DFT results

Formula, Case, Method, Remark, Result
non-crystalline ZrO2 layer over a non-crystalline Al2O3 underlayer, O atom (bonded to 3 Al at 1.73 to 2.00 Å; 4.0 Å from the defect's centre; 2.6 Å into the amorphous Al2O3 from the interface) at interstitial H (charge -1; 0.3 Å into the amorphous ZrO2 from the interface) in a stack, HSE06 ΔSCF, atoms' shifts narrowly missed their lab check; one small model of the interface; includes this model's interface dipole, core-level shift (CLS) of O 1s from its mean binding energy inside the pristine (defect-free) amorphous ZrO2 0.16 eV
am-HfO2 with a surface OH concentration of 6.7 per nm², "O atom (in C5HF6O2; bonded to C, and to Hf of the surface) of reacted hexafluoroacetylacetone (enol) (split into C5HF6O2 (on Hf) and H (on O)), surface concentration Γ = 0.84 nm⁻²", PBEsol ΔSCF on r2SCAN+rVV10 geometries, "not checked against measurements; one small patch, and a learned potential made the glass; other products may be lower", core-level O 1s binding-energy shift (relative to O bonded to C in gaseous Hhfac) -2.55 eV
HfO2/SiO2 gate stack on Si(001), O atom (bonded to 2 Si at 1.62 to 1.64 Å with an angle of 177°; 2.6 Å from the defect's centre; 0.2 Å into the Si from the Si/SiO2 interface at the channel's lower face) at an O vacancy (charge 0; 0.9 Å into the amorphous SiO2 from the Si/SiO2 interface at the channel's lower face) in a stack, PBEsol ΔSCF on HSE06 geometries, atoms' shifts narrowly missed their lab check; one small model of the interface, defect-induced shift in the O 1s binding energy of the same atom -0.15 eV; ΔEB^initial(O 1s) vs. the same atom without the defect -0.04 eV; final-state component of the O 1s CLS vs. the same atom in the defect-free cell -0.11 eV
TiN(001)/a-HfO2/TiN(001) MIM structure, O atom (bonded to 3 Hf at 2.15 to 2.21 Å and 1 Ti at 2.21 Å; 2.2 Å into the amorphous HfO2 from the electrode's outer plane) in a stack, PBEsol ΔSCF on r2SCAN geometries, "atoms' shifts narrowly missed their lab check; one small model of the interface; the stack has a lower, rebuilt form; the shift's zero is unsure by a few tenths of an eV", O 1s peak shift toward higher binding energy from the average position in a-HfO2 at 3 to 5.5 Å from the metal surface 0.13 eV; initial-state O 1s CLS relative to the average line 3 to 5.5 Å into the amorphous HfO2 from the metal 0.38 eV; final-state contribution to the O 1s core-level shift relative to the mean line in amorphous HfO2 3 to 5.5 Å from the metal -0.25 eV
amorphous Al2O3 on amorphous InGaZnO4, "O atom (bonded to 1 H at 0.98 Å, 1 Ga at 1.88 Å and 1 Zn at 2.02 Å; bonded to the added H; 2.2 Å into the amorphous InGaZnO4 from the interface) at Si on Ga's site with added H (charge +2; 2.2 Å into the amorphous InGaZnO4 from the interface) in a stack", PBEsol ΔSCF on HSE06 geometries, atoms' shifts narrowly missed their lab check; one small model of the interface; includes a wider rearrangement of the stack, defect-induced shift in the O 1s binding energy of the same atom 1.64 eV; ΔEB^initial(O 1s) vs. the same atom without the defect 0.91 eV; final-state component of the O 1s CLS vs. the same atom in the defect-free cell 0.73 eV
amorphous InGaZnO4 cooled from the melt at 3 K/ps, "O atom (neighbours Ga at 1.94 Å (which has 5 O), In at 2.08 Å (5 O), In at 2.20 Å (6 O), In at 2.24 Å (6 O)), defect-free, melt-quenched sample 4", HSE06 ΔSCF on r2SCAN geometries, not checked against measurements; a learned potential made the glass, O 1s binding energy relative to the average for oxygen in the defect-free film 0.23 eV
Si(100)-(2×1):H with H–Si–Si–H dimers, "O atom (in COS; bonded to C) of reacted COS (inserted into a surface Si-Si bond), surface concentration Γ = 0.85 nm⁻²", r2SCAN ΔSCF on r2SCAN+rVV10 geometries, "not checked against measurements; other products may be lower; less sure, as electrons probably drifted into a level that the hole pulls down", O 1s core-level shift (CLS) from the line of O bound to C in gas-phase COS -4.69 eV; O 1s final-state shift (screening part only) vs. C-bonded O in COS(g) -2.80 eV
OH-terminated α-cristobalite SiO2(101) bearing 4.9 single Si–OH groups per square nanometer, "O atom (in CH4GaO; bonded to H and Ga; accepting an H bond from O) of the adsorbed product of the step O-GaMe2* + H2O → O-GaMe(OH)* + CH4 (earlier: GaMe3 binds at O-H and loses Me as CH4), surface concentration Γ = 0.61 nm⁻²", PBEsol ΔSCF on r2SCAN+rVV10 geometries, not checked against measurements; the product may have lower forms, O 1s core-level shift with respect to O bound to 2 H atoms in gaseous H2O -2.15 eV